Within r2SCAN+rVV10, C8H8Cl2O4S [P-1, no. 2] is found to have a CBM effective mass of 8.30 mₑ.
Rb2HgFeBr6 [C2/m, no. 12] was studied in r2SCAN+U+rVV10, where its CBM effective mass equals 0.41 mₑ.
Within DFT-r2SCAN, Hf2N2S [P63/mmc, no. 194] is found to have a CBM effective mass of 0.45 mₑ.
double perovskite Sr2GdNbO6 was studied in DFT-r2SCAN, where its CBM effective mass equals 0.92 mₑ.
Within DFT-r2SCAN, Li4PaS4 [C2/m, no. 12] is found to have a CBM effective mass of 9.30 mₑ.
Y3Re2O10 [C2/m] was studied in DFT-r2SCAN, where its CBM effective mass equals 5.60 mₑ.
TlPuGeS3 [P21/m] was studied in r2SCAN+rVV10, where its CBM effective mass equals 1.10 mₑ.
Within DFT-r2SCAN, (H3O)K(HSO4)2 [P21/c] is found to have a CBM effective mass of 0.57 mₑ.
CaHgGa2Cl8 [R-3, no. 148] was studied in r2SCAN+rVV10, where its CBM effective mass equals 2.90 mₑ.
Ba3GaAs3 [Pnma, no. 62] was studied in r2SCAN+rVV10, where its CBM effective mass equals 0.43 mₑ.
Within r2SCAN+U, CaV(PO4)2 [C2/m, no. 12] is found to have a CBM effective mass of 8.70 mₑ.
Ca5Al2Ge2N8 [Pbcn, no. 60] was studied in DFT-r2SCAN, where its CBM effective mass equals 0.38 mₑ.
quadruple perovskite CaCu3Mn4O12 [Im-3, no. 204] was studied in DFT-HSE06, where its CBM effective mass equals 0.77 mₑ.
Within DFT-r2SCAN, Y3PO3 [C2/m] is found to have a CBM effective mass of 1.90 mₑ.
Within r2SCAN+rVV10, Sr3AsN [Pm-3m, no. 221] is found to have a CBM effective mass of 0.36 mₑ.
K2Bi(CO3)(PO4) [P21/m, no. 11] was studied in DFT-r2SCAN, where its CBM effective mass equals 1.60 mₑ.
Within DFT-r2SCAN, LaHgO2Cl [P21/m, no. 11] is found to have a CBM effective mass of 0.59 mₑ.
Within r2SCAN+rVV10, Zr2TiSe6 [C2/m] is found to have a CBM effective mass of 0.68 mₑ.
Within r2SCAN+rVV10, Cs2KCl3 [P-3m1, no. 164] is found to have a CBM effective mass of 0.43 mₑ.
Within DFT-r2SCAN, Si clathrate VIII is found to have a CBM effective mass of 0.93 mₑ. When Si (phase not stated) is measured, the electron mass is 0.19 m_e (smallest effective mass).
Within r2SCAN+U, NiGa2O4 [P4122] is found to have a CBM effective mass of 0.29 mₑ.
Within r2SCAN+U+rVV10, NaTlFeBr5 [C2/c] is found to have a CBM effective mass of 29.00 mₑ.
RbSeO2F [P21/m, no. 11] was studied in DFT-r2SCAN, where its CBM effective mass equals 1.30 mₑ.
FeC6O2N6H8 [C2/m, no. 12] was studied in r2SCAN+rVV10, where its CBM effective mass equals 25.00 mₑ.